When trigonal Ca3HfMn2O9 (P-3m1) (at the lattice parameters of Sr3HfMn2O9) is calculated with r²SCAN, the m_h* (harmonic average over directions) is 1.314 m0 and the maximum site-projected spin moment is 2.749 Bohr magnetons. When orthorhombic CH3SiNO (Pnma) (pressurized to 6 GPa) is calculated with MACE-MPA-0+D3(BJ) (machine-learned potential) (remark: without LO-TO splitting), the ω_max(Γ) is 2441 cm-1. We ran HSE on orthorhombic Sr2In2S5 (Ima2) and found that its computed minimum direct band gap is 1.381 eV. When RePtS3Se (P3m1) is calculated with LDA, the mean density of states in a window of roughly ±0.2 eV centred on E_F is 0.749 states/eV per atom, the spin polarization around the Fermi energy is 21.79 % and the maximum site-projected spin moment is 0.502 Bohr magnetons.